Relaxed structures from a DFT study of interstitial O near the interface of amorphous HfO2 on amorphous In2O3

They can include metastable forms and reference structures, such as a clean host or a free molecule. Learned potentials proposed many of the starting structures, and made any amorphous part.

A periodic cell (Hf80In104O317, charge -2), relaxed in HSE06:
501
Lattice="11 11 0 -11 11 0 0 0 26.2338" pbc="T T T"
O -0.105 9.505 0.044
O -0.114 20.505 0.041
Hf -5.515 5.585 0.312
Hf 5.47 5.592 0.318
O -1.481 7.208 0.329
Hf -3.278 8.159 0.255
Hf 7.718 8.16 0.261
O -5.194 9.514 0.267
O 5.816 9.504 0.266
O 0.01 15.534 0.337
O -1.481 18.191 0.322
O -0.008 4.545 0.355
O 3.796 6.551 0.6
In -1.162 11.244 0.636
O -9.961 11.872 0.579
O 1.061 11.858 0.569
O 3.811 17.542 0.591
In 1.732 5.726 0.73
In 9.839 11.242 0.663
O 7.746 11.835 0.739
O -3.261 11.863 0.733
In 1.751 16.707 0.701
O 2.704 3.71 0.995
O 2.725 14.691 0.992
O -8.224 9.734 1.12
O 2.791 9.719 1.117
In 0.738 2.919 1.412
In -5.274 11.409 1.376
In 5.745 11.386 1.4
In 0.757 13.903 1.392
In -6.697 8.375 1.484
In 4.328 8.372 1.507
O -4.575 7.255 1.649
O -7.221 12.334 1.593
O 3.797 12.315 1.608
O 6.414 7.249 1.651
O 8.655 9.333 1.728
O -2.349 9.369 1.709
O -1.127 1.99 1.933
O -1.102 12.972 1.911
In -0.298 8.38 1.965
In -3.05 13.908 2.007
In 7.938 13.948 2.045
In -0.286 19.348 1.954
O -5.43 15.7 2.086
O 5.59 15.687 2.081
O 1.5 18.27 2.149
O 1.473 7.294 2.177
In -8.888 11.2 2.46
In 2.128 11.175 2.461
O -4.887 13.098 2.602
O 6.125 13.081 2.618
In -6.811 14.176 2.65
In 4.214 14.156 2.654
O 0.956 4.765 2.824
O 0.968 15.726 2.801
O -2.671 15.83 2.776
O -2.706 4.851 2.884
O 0.245 10.175 3.106
O 0.24 21.166 3.059
O 5.66 10.247 3.214
O -5.356 10.277 3.195
O 1.328 1.99 3.291
O 1.346 12.964 3.276
In -4.422 5.986 3.423
In -3.538 9.279 3.368
In 7.491 9.263 3.413
In -4.354 16.965 3.406
O -6.788 7.71 3.478
O 4.21 7.717 3.501
In -0.853 5.371 3.623
In -0.841 16.344 3.577
O -0.98 7.463 3.773
O -0.857 18.447 3.818
In 2.394 6.588 3.873
In 2.397 17.571 3.86
In -0.755 1.57 3.974
In -0.728 12.529 3.952
O 3.458 4.662 4.122
O -2.75 13.161 4.096
O 8.226 13.208 4.139
O 3.49 15.651 4.102
O -3.809 7.638 4.489
O 7.319 7.584 4.481
O -8.349 10.614 4.512
O 2.679 10.636 4.516
In -4.712 12.055 4.521
In 1.596 3.687 4.601
In 6.31 12.075 4.566
O -6.745 13.184 4.568
O 4.284 13.189 4.604
In 1.644 14.646 4.565
O -0.533 3.527 4.805
O -0.477 14.471 4.823
O -3.094 10.576 4.894
O 7.926 10.626 4.875
In -6.76 9.175 5.002
In 4.256 9.189 5.013
In 0.789 20.631 5.03
In 0.829 9.68 5.101
O -4.604 5.107 5.4
O 2.277 8.14 5.422
O -4.62 16.086 5.356
O 2.262 19.114 5.416
O 1.274 5.665 5.545
O -1.828 16.419 5.537
O 1.281 16.619 5.498
In -2.751 3.657 5.647
In -2.774 14.59 5.621
O -0.308 0.519 5.669
O -1.794 5.518 5.689
In -2.039 7.54 5.66
O -0.327 11.498 5.679
In -6.25 14.837 5.774
In 4.758 14.848 5.813
In -1.925 18.441 5.754
O -5.936 10.959 6.041
O 5.083 10.939 6.064
In -7.84 11.995 6.071
In 3.182 12.001 6.103
O -4.414 13.462 6.169
O 6.614 13.494 6.243
O 1.774 2.614 6.39
O 1.753 13.621 6.406
O -0.64 19.966 6.445
O -0.641 8.923 6.459
In -2.03 10.565 6.635
In 8.975 10.582 6.622
O 4.725 8.135 6.821
O -6.237 8.195 6.785
In -0.209 15.744 6.822
In -0.21 4.942 6.968
In 6.021 6.423 7.096
In -5.027 6.458 7.12
In 2.607 6.784 7.051
O 4.124 16.387 7.129
In 2.46 17.724 7.055
O 4.179 5.345 7.169
O -3.359 7.86 7.246
O 7.6 7.898 7.183
O -1.352 3.12 7.41
O -6.828 13.456 7.413
O -1.441 14.015 7.389
In 0.322 1.606 7.51
O 1.864 10.92 7.519
In 0.318 12.542 7.517
O 4.154 13.481 7.45
O -9.142 10.962 7.59
In -5.084 12.343 7.762
In 5.906 12.375 7.834
O -1.014 17.372 7.893
O -3.601 10.806 8.002
O 7.404 10.841 7.98
O 1.585 5.038 8.115
O 1.474 16.041 8.129
In 5.878 9.316 8.248
O -0.863 6.445 8.284
In -5.14 9.298 8.251
O -0.887 11.048 8.387
O 10.111 11.13 8.367
O -3.733 16.015 8.474
In 2.942 3.617 8.565
O -3.648 5.027 8.564
O 1.686 7.703 8.637
In 0.311 9.222 8.582
In 2.849 14.626 8.589
O 1.499 18.684 8.59
In 0.366 20.369 8.562
O -6.364 10.977 8.919
O 4.625 10.973 8.927
In -2.715 18.052 9.007
In -2.694 7.021 9.088
O -5.018 7.39 9.151
O 6.108 7.462 9.245
In -2.271 3.448 9.329
O 1.488 13.091 9.329
In -2.32 14.419 9.344
O 1.51 2.175 9.362
In 2.641 11.308 9.548
O -4.433 13.291 9.53
In -8.359 11.351 9.589
O 6.536 13.296 9.619
In 0.251 17.103 9.569
O -1.453 19.839 9.621
In 0.707 6.033 9.725
O -1.457 8.792 9.714
O -0.45 15.13 9.832
O -0.529 4.34 9.951
In -2.39 10.723 9.976
In 8.613 10.779 9.963
O 4.059 4.239 10.14
O 4.066 15.311 10.058
In 6.07 15.413 10.129
In -4.953 15.47 10.092
O -4.408 9.826 10.407
O -9.585 9.928 10.429
O 6.592 9.932 10.376
O 1.336 9.961 10.394
O -1.652 1.772 10.565
O -1.715 12.691 10.639
O -1.851 17.365 10.718
In -5.391 11.707 10.754
In 5.55 11.718 10.877
In 0.373 2.91 11.1
In 0.306 13.705 11.089
O -3.044 7.139 11.187
In -5.227 7.817 11.212
O -3.145 4.115 11.267
O -7.322 7.342 11.33
O 3.612 7.425 11.272
In 5.698 8.017 11.297
O -7.34 12.082 11.292
O 3.583 12.115 11.292
O -3.239 15.092 11.264
O 0.455 7.142 11.447
O 0.741 17.873 11.433
O 1.693 4.766 11.509
O 5.835 5.886 11.676
In -1.284 19.158 11.708
O -5.198 5.735 11.78
In -1.351 8.184 11.836
In 1.982 8.572 11.783
O 1.897 15.123 11.812
In 2.044 19.488 11.813
In 3.708 5.413 11.932
In 3.698 16.319 11.917
O 9.121 10.283 11.987
O -2.092 10.17 12.075
O 7.636 8.036 12.235
O 6.859 11.882 12.412
O -4.265 11.964 12.408
In 8.268 13.409 12.361
In -2.797 13.476 12.434
In -3.162 16.916 12.547
O 1.037 1.612 12.696
O -0.745 3.665 12.838
In -3.24 5.643 12.763
O 0.885 12.455 12.775
O -0.78 14.58 12.84
In 2.944 13.311 12.931
In 0.358 16.325 12.884
In 0.273 5.484 12.981
In -7.873 13.141 12.997
O -5.174 8.677 13.147
O 4.479 14.646 13.123
O -6.589 14.705 13.085
O 0.213 19.97 13.144
O 5.427 9.098 13.164
In 10.577 10.966 13.224
O 0.074 9.004 13.318
In 7.331 9.957 13.282
In -0.602 10.933 13.337
O -1.485 6.697 13.411
In -3.803 10.186 13.396
O -1.304 17.653 13.396
O -7.91 9.053 13.541
O 2.854 9.014 13.562
O -1.803 12.495 14.027
O 9.328 12.543 13.967
O 7.224 14.453 14.043
O 4.037 6.104 14.15
O -3.904 14.275 14.135
O 1.558 3.997 14.245
O 4.049 17.042 14.198
O 1.507 14.896 14.394
O -4.053 16.852 14.493
Hf 0.14 2.638 14.586
O -4.186 5.941 14.595
O -7.335 11.984 14.613
O 3.588 12.065 14.551
Hf 0.064 13.592 14.629
O 0.981 17.44 14.57
Hf -6.509 8.072 14.699
Hf 4.402 8.174 14.677
Hf -5.552 15.34 14.74
O 0.814 6.479 14.752
O 8.847 9.215 14.825
O -2.293 9.256 14.765
In -8.761 10.393 14.843
In 2.198 10.498 14.791
Hf 5.416 15.306 14.769
Hf -0.499 18.838 14.919
O -10.472 11.52 15.046
Hf -0.535 8.017 15.139
O 6.975 11.355 15.149
O -4.127 11.332 15.204
O 0.425 11.512 15.175
Hf 2.461 5.503 15.514
Hf 7.954 13.223 15.536
Hf 2.475 16.48 15.535
O -1.298 3.654 15.616
O -1.383 14.598 15.649
O 6.13 8.304 15.69
Hf -3.087 13.197 15.659
O 1.099 19.806 15.724
O -4.863 8.375 15.809
O 1.168 8.89 15.757
O 3.62 3.866 15.913
O 3.618 14.837 15.942
O 3.832 9.787 16.014
O -7.146 9.748 16.073
Hf 4.927 11.637 16.107
Hf -6.077 11.617 16.22
O 5.913 13.615 16.179
O -1.644 17.515 16.24
O -1.75 6.537 16.296
O 3.297 7.212 16.317
O -5.095 13.598 16.314
Hf -3.778 17.838 16.304
O 3.314 18.216 16.31
Hf -3.846 6.825 16.431
Hf 8.182 10.173 16.543
O 0.93 2.407 16.563
Hf -2.912 10.071 16.559
O -1.887 11.832 16.636
O 9.169 11.964 16.577
O 0.854 13.416 16.643
O -5.247 16.387 16.607
O -5.311 5.37 16.698
O -0.945 9.413 16.982
O -0.831 20.772 17.196
Hf -1.6 4.73 17.265
Hf -1.605 15.733 17.291
Hf 0.086 0.718 17.427
O -2.99 3.265 17.406
O 1.754 5.052 17.362
Hf 2.256 8.537 17.388
O 6.212 10.654 17.404
Hf 0.072 11.718 17.416
O 1.752 16.062 17.376
Hf 2.239 19.538 17.371
O -4.77 10.679 17.51
O -2.974 14.245 17.511
Hf 2.572 3.114 17.62
O 3.67 12.156 17.574
Hf 2.572 14.099 17.627
O 7.931 8.401 17.661
O -7.289 12.199 17.669
O -3.188 8.359 17.772
O -9.337 10.462 17.805
O 1.528 10.407 17.932
Hf -4.773 15.036 17.957
Hf 6.229 15.001 17.979
O 0.665 7.482 18.143
O -3.359 5.613 18.249
O -3.34 16.655 18.191
O 0.646 18.505 18.164
O -6.609 14.513 18.542
O 4.407 14.405 18.558
O -0.388 4.432 18.771
O -0.388 15.444 18.787
Hf -1.058 19.632 18.844
Hf -1.061 8.601 18.86
O -2.531 10.356 18.857
O 8.371 10.437 18.864
O 1.503 1.655 18.957
O 1.525 12.664 18.967
O -0.907 1.522 19.066
Hf 6.524 9.69 19.096
O -0.897 12.524 19.06
O -7.849 9.013 19.212
O 3.235 9.044 19.185
Hf -4.435 9.644 19.153
Hf 1.21 5.809 19.357
O -5.176 7.816 19.415
O 5.863 7.833 19.384
Hf -8.06 11.137 19.373
Hf 2.938 11.156 19.37
Hf 1.207 16.82 19.372
O 2.13 3.88 19.624
O 3.135 6.283 19.585
O 2.135 14.887 19.623
O 3.14 17.259 19.609
O -1.966 7.183 19.93
O -6.036 10.679 19.948
O 4.984 10.777 19.89
O -1.965 18.194 19.923
Hf 0.249 2.91 20.125
Hf 0.258 13.913 20.126
O -4.842 15.466 20.063
O 6.127 15.464 20.076
Hf -3.864 6.379 20.232
Hf -3.847 17.396 20.213
O -0.496 9.886 20.283
O -0.518 20.895 20.284
Hf -2.049 11.578 20.447
Hf -6.99 7.664 20.542
Hf 4.03 7.663 20.528
Hf 8.93 11.592 20.454
Hf -6.894 14.649 20.511
Hf 4.096 14.654 20.522
O 0.481 7.423 20.646
O -3.781 12.772 20.62
O 7.214 12.798 20.636
O 0.489 18.423 20.669
O -7.311 12.687 20.782
O 3.665 12.694 20.815
O -3.812 10.217 21.083
O 7.149 10.22 21.09
O 0.294 4.903 21.167
O -9.059 10.723 21.222
O 1.955 10.71 21.217
O 0.3 15.905 21.173
O -2.575 5.122 21.316
O -1.388 13.451 21.34
O -2.564 16.124 21.303
O -1.393 2.459 21.354
O 5.488 6.654 21.53
O -5.529 6.645 21.551
Hf -5.358 11.753 21.552
Hf 5.639 11.763 21.554
Hf 0.858 9.073 21.766
Hf -3.552 14.48 21.831
Hf 0.851 20.081 21.772
Hf -1.098 6.523 21.858
Hf 7.443 14.483 21.866
Hf -1.105 17.532 21.855
O 1.116 2.453 21.983
O 3.223 4.701 21.961
O -3.195 7.57 22.034
O 1.111 13.455 21.989
O 3.21 15.7 21.979
O -3.189 18.572 22.027
O 2.781 8.035 22.066
O -5.61 13.844 22.137
O 2.773 19.04 22.088
O 5.382 13.849 22.155
O -1.671 11.095 22.389
O 9.315 11.102 22.397
O -0.984 8.5 22.672
O -6.733 10.929 22.749
O 4.275 10.915 22.742
O -0.988 19.51 22.673
Hf -8.503 12.061 22.811
Hf 2.504 12.058 22.809
Hf -2.953 9.537 22.905
Hf 8.034 9.542 22.899
Hf 1.338 4.44 22.993
Hf 1.327 15.443 23.004
O -4.537 4.777 23.224
O 0.662 6.443 23.191
O -4.531 15.773 23.205
O 0.644 17.44 23.212
Hf -0.748 1.753 23.285
Hf -0.745 12.755 23.274
Hf -4.519 6.798 23.411
Hf 6.505 6.79 23.412
O -4.211 11.294 23.524
O 6.793 11.299 23.545
O -2.776 13.733 23.489
O 8.232 13.751 23.524
Hf -6.558 15.398 23.619
Hf 4.432 15.394 23.631
O -4.845 8.826 23.656
O 6.156 8.819 23.652
O -10.158 11.562 23.805
O 0.845 11.561 23.8
O -7.978 13.811 23.811
O 3.021 13.805 23.824
O -1.759 6.252 23.941
O 1.147 8.993 23.868
O -1.787 17.262 23.933
O 1.141 19.999 23.871
O -0.221 3.625 23.97
O -0.241 14.628 23.966
O -6.421 6.427 24.066
O 4.591 6.428 24.05
Hf 2.612 7.287 24.055
Hf 2.604 18.291 24.066
O 2.531 5.213 24.445
O 2.518 16.212 24.465
Hf -5.974 10.299 24.564
Hf 5.034 10.292 24.566
Hf -0.532 7.851 24.733
Hf -0.54 18.856 24.731
O -2.423 8.999 24.824
O 8.567 8.994 24.824
O -7.502 8.933 24.924
O 3.505 8.927 24.915
O 3.161 11.444 24.878
O -7.851 11.454 24.885
O -1.605 12.092 25.014
O 9.405 12.101 25.033
Hf -3.535 12.737 25.092
Hf 7.468 12.728 25.119
In -1.579 4.663 25.281
In -1.579 15.688 25.289
O -4.104 6.574 25.453
O -6.037 14.93 25.533
O 4.971 14.924 25.537
O -4.111 17.571 25.459
O 1.249 7.284 25.634
Hf -9.222 10.127 25.563
Hf 1.791 10.119 25.561
O 5.502 12.146 25.592
O -5.502 12.155 25.57
O 1.245 18.294 25.639
In -7.445 13.274 25.879
In 3.572 13.254 25.886
O -3.095 14.527 26.139
O -3.1 3.53 26.174
